First-principles data

According to DFT-LDA, RP-phase Sr4Ti3O10 co-doped with 2 La and 2 Na at the Sr site per 2 f.u. (lowest arrangement found, stress-free, space group Pc, the ideal Ruddlesden-Popper cell's axes a ≤ b) (remark: not checked against measurements; the Ruddlesden-Popper cell can't hold tilts that may lower it; the cell is polar, so this may be a frozen ferroelectric's response; its symmetry isn't settled; includes local shifts around the defects) has an ionic polarisation using formal charges of 4.7 μC/cm². According to DFT-LDA, In/Ta-substituted CaTiO3 in the perovskite structure (1 Ti-site In and 1 Ti-site Ta per 8 f.u.) (lowest-energy configuration found, zero stress, space group P1, pseudocubic axes with a ≤ b ≤ c) (remark: not checked against measurements; the cell is polar, so this may be a frozen ferroelectric's response; includes local shifts around the defects) has an ionic polarisation using formal charges of 6.1 μC/cm². At the GGA-PBEsol level, Zn-doped SrZrO3 perovskite (1 Zn replacing Sr per 8 f.u.) (zero-stress geometry, space group Pm, pseudocubic axes labelled so that a ≤ b ≤ c) (remark: not checked against measurements; the cell is polar, so this may be a frozen ferroelectric's response; includes local shifts around the defects) shows an ionic polarisation using formal charges of 15.3 μC/cm². At the DFT-LDA level, La/Li-substituted BaTiO3 in the perovskite structure (1 Ba-site La and 1 Ba-site Li per 8 f.u.) (zero-stress geometry in P4mm, lowest-energy atomic arrangement found, axes chosen so that a_pc ≤ b_pc ≤ c_pc) (remark: not checked against measurements; the cell is polar, so this may be a frozen ferroelectric's response; includes local shifts around the defects) shows an ionic polarisation using formal charges of 22.8 μC/cm². At the r2SCAN+rVV10 level, Nb-doped KTaO3 perovskite (1 Nb replacing Ta per 8 f.u.) (space group R3m, zero stress, pseudocubic axes with a ≤ b ≤ c) (remark: not checked against measurements; functionals disagree on whether it's polar; the soft mode is very sensitive to the pseudopotentials; the cell is polar, so this may be a frozen ferroelectric's response; includes local shifts around the defects) shows an ionic polarisation using formal charges of 4.0 μC/cm². At the DFT-LDA level, a periodic stack of TiO2 and ZrO2 (101) layers sharing one rutile lattice (layers alternately 1 and 3 cation planes thick, stress-free, space group Pc, axes in the ideal rutile setting) (remark: not checked against measurements; the cell is polar, so this may be a frozen ferroelectric's response; undoped rutile TiO2 comes out much too soft) shows an ionic polarisation using formal charges of 7.6 μC/cm².